Computed values

titanium nitride (Fm-3m, no. 225), tensile axis [111], superimposed isotropic tension held at 2 GPa, remaining stresses relaxed, with the hydrostatically expanded crystal as the stress and strain reference
functional: r²SCAN
remark: past the first instability in r2SCAN
true tensile stress at 15% strain: 59.9 GPa
true tensile stress at 17.5% strain: 68.0 GPa
true tensile stress at 20% strain: 75.4 GPa
true tensile stress at 22.5% strain: 82.1 GPa
true tensile stress at 25% strain: 88.1 GPa
true tensile stress at 27.5% strain: 93.4 GPa

copper (Fm-3m, no. 225), stretched along [100] with all other stress components relaxed to a constant 4 GPa hydrostatic pressure, stress and strain in excess of their hydrostatic values
functional: RPBE
remark: past the first instability in r2SCAN
true tensile stress at 10% strain: 9.61 GPa
true tensile stress at 12.5% strain: 12.1 GPa
true tensile stress at 15% strain: 14.6 GPa
true tensile stress at 17.5% strain: 16.9 GPa
true tensile stress at 20% strain: 19.0 GPa
true tensile stress at 22.5% strain: 20.8 GPa